Simulation summary

Within scalar-relativistic r²SCAN, the isolated neutral Na–Al diatomic system (lowest electronic state found) is found to have an energy of the HOMO with the atoms 0.8 Å apart of -4.14 eV, an energy of the HOMO with the atoms 0.9 Å apart of -4.02 eV, an energy of the HOMO with the atoms 1 Å apart of -3.96 eV, an energy of the HOMO with the atoms 1.1 Å apart of -3.92 eV, an energy of the HOMO with the atoms 1.2 Å apart of -3.87 eV and an energy of the HOMO with the atoms 1.3 Å apart of -3.82 eV. Within scalar-relativistic r²SCAN, an isolated pair of neutral Na and Ta atoms (lowest electronic state found) is found to have an energy of the HOMO with the atoms 2 Å apart of -3.07 eV, an energy of the HOMO with the atoms 2.2 Å apart of -3.02 eV, an energy of the HOMO with the atoms 2.4 Å apart of -2.96 eV and an energy of the HOMO with the atoms 2.6 Å apart of -2.93 eV. Within scalar-relativistic r²SCAN, the isolated neutral F–Al diatomic system (lowest electronic state found) is found to have an energy of the HOMO with the atoms 0.35 Å apart of -6.23 eV, an energy of the HOMO with the atoms 0.4 Å apart of -5.66 eV, an energy of the HOMO with the atoms 0.45 Å apart of -5.23 eV, an energy of the HOMO with the atoms 0.5 Å apart of -4.87 eV, an energy of the HOMO with the atoms 0.6 Å apart of -4.32 eV and an energy of the HOMO with the atoms 0.7 Å apart of -3.85 eV. an isolated pair of neutral Ti and Hf atoms (lowest electronic state found) was studied in scalar-relativistic r²SCAN, where its energy of the HOMO with the atoms 1.3 Å apart equals -3.42 eV, its energy of the HOMO with the atoms 1.4 Å apart equals -3.17 eV, its energy of the HOMO with the atoms 1.5 Å apart equals -2.80 eV, its energy of the HOMO with the atoms 1.6 Å apart equals -2.63 eV, its energy of the HOMO with the atoms 1.8 Å apart equals -3.22 eV and its energy of the HOMO with the atoms 2 Å apart equals -2.96 eV. Within scalar-relativistic r²SCAN, the isolated neutral Be–Co diatomic system (lowest electronic state found) is found to have an energy of the HOMO with the atoms 0.35 Å apart of -3.16 eV, an energy of the HOMO with the atoms 0.4 Å apart of -3.16 eV, an energy of the HOMO with the atoms 0.45 Å apart of -3.18 eV, an energy of the HOMO with the atoms 0.5 Å apart of -3.22 eV, an energy of the HOMO with the atoms 0.6 Å apart of -3.29 eV and an energy of the HOMO with the atoms 0.7 Å apart of -3.41 eV. Within scalar-relativistic r²SCAN, an isolated pair of neutral Nb and Xe atoms (lowest electronic state found) is found to have an energy of the HOMO with the atoms 1.4 Å apart of -4.44 eV, an energy of the HOMO with the atoms 1.5 Å apart of -4.04 eV, an energy of the HOMO with the atoms 1.6 Å apart of -3.80 eV, an energy of the HOMO with the atoms 1.8 Å apart of -3.57 eV, an energy of the HOMO with the atoms 2 Å apart of -3.49 eV and an energy of the HOMO with the atoms 2.2 Å apart of -3.29 eV. Within scalar-relativistic r²SCAN, the isolated neutral S–Te diatomic system (lowest electronic state found) is found to have an energy of the HOMO with the atoms 2.2 Å apart of -5.85 eV. the isolated neutral C–As diatomic system (lowest electronic state found) was studied in scalar-relativistic r²SCAN, where its energy of the HOMO with the atoms 0.125 Å apart equals -2.59 eV, its energy of the HOMO with the atoms 0.15 Å apart equals -2.54 eV, its energy of the HOMO with the atoms 0.2 Å apart equals -2.52 eV, its energy of the HOMO with the atoms 0.25 Å apart equals -2.54 eV, its energy of the HOMO with the atoms 0.3 Å apart equals -2.54 eV and its energy of the HOMO with the atoms 0.35 Å apart equals -2.01 eV. Within scalar-relativistic r²SCAN, the isolated neutral Cr–Se diatomic system (lowest electronic state found) is found to have an energy of the HOMO with the atoms 1.2 Å apart of -4.59 eV, an energy of the HOMO with the atoms 1.3 Å apart of -4.14 eV, an energy of the HOMO with the atoms 1.4 Å apart of -4.07 eV, an energy of the HOMO with the atoms 1.5 Å apart of -3.88 eV, an energy of the HOMO with the atoms 1.6 Å apart of -4.00 eV and an energy of the HOMO with the atoms 1.8 Å apart of -4.31 eV. the isolated neutral Na–Pd diatomic system (lowest electronic state found) was studied in scalar-relativistic r²SCAN, where its energy of the HOMO with the atoms 1.1 Å apart equals -2.57 eV, its energy of the HOMO with the atoms 1.2 Å apart equals -2.96 eV, its energy of the HOMO with the atoms 1.3 Å apart equals -3.30 eV, its energy of the HOMO with the atoms 1.4 Å apart equals -3.57 eV, its energy of the HOMO with the atoms 1.5 Å apart equals -3.75 eV and its energy of the HOMO with the atoms 1.6 Å apart equals -3.85 eV. Within scalar-relativistic r²SCAN, the isolated neutral P–Lu diatomic system (lowest electronic state found) is found to have an energy of the HOMO with the atoms 1.2 Å apart of -3.21 eV, an energy of the HOMO with the atoms 1.3 Å apart of -4.00 eV, an energy of the HOMO with the atoms 1.4 Å apart of -4.06 eV, an energy of the HOMO with the atoms 1.5 Å apart of -4.18 eV, an energy of the HOMO with the atoms 1.6 Å apart of -4.16 eV and an energy of the HOMO with the atoms 1.8 Å apart of -4.34 eV. Within scalar-relativistic r²SCAN, the isolated neutral Mg–Mo diatomic system (lowest electronic state found) is found to have an energy of the HOMO with the atoms 0.5 Å apart of -4.61 eV, an energy of the HOMO with the atoms 0.6 Å apart of -4.96 eV, an energy of the HOMO with the atoms 0.7 Å apart of -4.63 eV, an energy of the HOMO with the atoms 0.8 Å apart of -3.61 eV, an energy of the HOMO with the atoms 0.9 Å apart of -3.79 eV and an energy of the HOMO with the atoms 1 Å apart of -3.77 eV. Within scalar-relativistic r²SCAN, an isolated pair of neutral Br and Zr atoms (lowest electronic state found) is found to have an energy of the HOMO with the atoms 2.2 Å apart of -3.75 eV. Within scalar-relativistic r²SCAN, an isolated pair of neutral O and Ru atoms (lowest electronic state found) is found to have an energy of the HOMO with the atoms 1 Å apart of -4.11 eV, an energy of the HOMO with the atoms 1.1 Å apart of -4.35 eV, an energy of the HOMO with the atoms 1.2 Å apart of -4.59 eV, an energy of the HOMO with the atoms 1.3 Å apart of -3.97 eV, an energy of the HOMO with the atoms 1.4 Å apart of -4.53 eV and an energy of the HOMO with the atoms 1.5 Å apart of -5.18 eV. the isolated neutral Li–Au diatomic system (lowest electronic state found) was studied in scalar-relativistic r²SCAN, where its energy of the HOMO with the atoms 1.5 Å apart equals -5.47 eV, its energy of the HOMO with the atoms 1.6 Å apart equals -5.51 eV and its energy of the HOMO with the atoms 1.8 Å apart equals -5.40 eV. Within scalar-relativistic r²SCAN, the isolated neutral Se–Sr diatomic system (lowest electronic state found) is found to have an energy of the HOMO with the atoms 2.2 Å apart of -4.07 eV and an energy of the HOMO with the atoms 2.4 Å apart of -4.20 eV. the isolated neutral Ca–Os diatomic system (lowest electronic state found) was studied in scalar-relativistic r²SCAN, where its energy of the HOMO with the atoms 0.3 Å apart equals -4.16 eV, its energy of the HOMO with the atoms 0.35 Å apart equals -4.33 eV, its energy of the HOMO with the atoms 0.4 Å apart equals -4.10 eV, its energy of the HOMO with the atoms 0.45 Å apart equals -3.93 eV, its energy of the HOMO with the atoms 0.5 Å apart equals -3.80 eV and its energy of the HOMO with the atoms 0.6 Å apart equals -3.76 eV. an isolated pair of neutral Si and Pb atoms (lowest electronic state found) was studied in scalar-relativistic r²SCAN, where its energy of the HOMO with the atoms 0.25 Å apart equals -2.47 eV, its energy of the HOMO with the atoms 0.3 Å apart equals -3.43 eV, its energy of the HOMO with the atoms 0.35 Å apart equals -1.71 eV, its energy of the HOMO with the atoms 0.4 Å apart equals -1.62 eV, its energy of the HOMO with the atoms 0.45 Å apart equals -2.58 eV and its energy of the HOMO with the atoms 0.5 Å apart equals -2.59 eV. Within scalar-relativistic r²SCAN, an isolated pair of neutral Fe and Cu atoms (lowest electronic state found) is found to have an energy of the HOMO with the atoms 0.6 Å apart of -4.70 eV, an energy of the HOMO with the atoms 0.7 Å apart of -4.87 eV, an energy of the HOMO with the atoms 0.8 Å apart of -5.06 eV, an energy of the HOMO with the atoms 0.9 Å apart of -4.83 eV, an energy of the HOMO with the atoms 1 Å apart of -4.29 eV and an energy of the HOMO with the atoms 1.1 Å apart of -4.07 eV. the isolated neutral Fe–Y diatomic system (lowest electronic state found) was studied in scalar-relativistic r²SCAN, where its energy of the HOMO with the atoms 2 Å apart equals -3.25 eV. Within scalar-relativistic r²SCAN, the isolated neutral Ba–Pb diatomic system (lowest electronic state found) is found to have an energy of the HOMO with the atoms 0.9 Å apart of -2.99 eV, an energy of the HOMO with the atoms 1 Å apart of -3.14 eV, an energy of the HOMO with the atoms 1.1 Å apart of -3.48 eV, an energy of the HOMO with the atoms 1.2 Å apart of -3.67 eV, an energy of the HOMO with the atoms 1.3 Å apart of -3.74 eV and an energy of the HOMO with the atoms 1.4 Å apart of -3.72 eV. Within scalar-relativistic r²SCAN, the isolated neutral K–I diatomic system (lowest electronic state found) is found to have an energy of the HOMO with the atoms 1.2 Å apart of -3.00 eV, an energy of the HOMO with the atoms 1.3 Å apart of -2.55 eV, an energy of the HOMO with the atoms 1.4 Å apart of -3.20 eV, an energy of the HOMO with the atoms 1.5 Å apart of -3.25 eV, an energy of the HOMO with the atoms 1.6 Å apart of -3.24 eV and an energy of the HOMO with the atoms 1.8 Å apart of -3.35 eV. Within scalar-relativistic r²SCAN, the isolated neutral Mg–Tl diatomic system (lowest electronic state found) is found to have an energy of the HOMO with the atoms 0.25 Å apart of -3.27 eV, an energy of the HOMO with the atoms 0.3 Å apart of -4.22 eV, an energy of the HOMO with the atoms 0.35 Å apart of -5.73 eV, an energy of the HOMO with the atoms 0.4 Å apart of -5.98 eV, an energy of the HOMO with the atoms 0.45 Å apart of -6.63 eV and an energy of the HOMO with the atoms 0.5 Å apart of -7.03 eV. Within scalar-relativistic r²SCAN, the isolated neutral V–Y diatomic system (lowest electronic state found) is found to have an energy of the HOMO with the atoms 0.25 Å apart of -4.09 eV, an energy of the HOMO with the atoms 0.3 Å apart of -5.17 eV, an energy of the HOMO with the atoms 0.35 Å apart of -4.05 eV, an energy of the HOMO with the atoms 0.4 Å apart of -4.88 eV, an energy of the HOMO with the atoms 0.45 Å apart of -4.10 eV and an energy of the HOMO with the atoms 0.5 Å apart of -4.62 eV.